crystal  symmetry  system  method  lattice thermal conductivity along [001] at 300 K obtained by solving the BTE with r2SCAN force constants [W/(m K)]
K4Zn7Sn6Sb10  R3c, rhombohedral  temperature: 300  DFT (r2SCAN)  0.47
Mg3CdPo4  P-43m  temperature: 300  r2SCAN+rVV10  3.43
K3Na2AlGe2S8  P1, triclinic  temperature: 300  DFT (r2SCAN)  0.63
Fe2OsAl2Si3  P-1, triclinic  temperature: 300  DFT (r2SCAN)  8.41